Computed values

| Crystal | Symmetry | Method | Volume [Å³/atom] |
|---|---|---|---|
| orthorhombic ZnBeScAlO5 | Pbam | r2SCAN | 9.8 |
| tetragonal TaGaAs | I4/mmm | r2SCAN | 16.8 |
| CrTa16Mo7O48 | P1 | r²SCAN+U | 11.9 |
| tetragonal LaNi4Sn2 | I4/mcm | r2SCAN | 16.7 |
| orthorhombic TiTaNbC3 | Imm2 | LDA | 10.4 |
| cubic Ta3Co4Be7B | Fm-3m | r2SCAN | 10.1 |
| Y7TcSi8O28 | P1 | r2SCAN | 12.7 |
| tetragonal GdLu2Al5O12 | I4_122 | r²SCAN+rVV10 | 10.6 |
| RbSiF5 | P21 | r²SCAN+rVV10 | 13.9 |
| orthorhombic CsSr2Au3 | Cmcm | r2SCAN | 32.7 |
| tetragonal Zr2MnSb3 | P-4m2 | r2SCAN | 23.0 |
| Zr3CN2 | I4/mmm | r2SCAN | 12.4 |